Calculated properties

At the r²SCAN+rVV10 level, a top Y atom (originally bonded to 5 O) carrying 1 OCH3 (the surface has 1 H on its O atoms) on clean Y2O3(111), bixbyite (D5_3) structure (1.94 nm² cell) (remark: a state may be metastable) shows a Bader charge of the Y atom of 2.19 e, a sum of the Bader charges of the ligands of -0.81 e, an outward displacement of the Y atom of -0.05 Å, a minimum bond length of the Y atom to the surface of 2.15 Å and a number of unbroken bonds between the Y atom and the surface of 4. At the r²SCAN+rVV10 level, a neutral Y atom on Al's site in clean AlN (10-10) (1.23 nm² cell) (remark: includes a rearrangement of the surface) shows a q(Y) from Bader partitioning, layer 3 of 1.97 e. According to DFT-r2SCAN, Y on Ga's site in Ga3AlP4 (P-43m) (an ordered alloy) has a Bader charge of the Y atom in charge state 0 of 1.85 e. At the r²SCAN+rVV10 level, an yttrium dopant on an aluminum site in cubic Al4Sb3As (P-43m) (an ordered alloy) shows a Bader charge of the Y atom in charge state 0 of 1.75 e.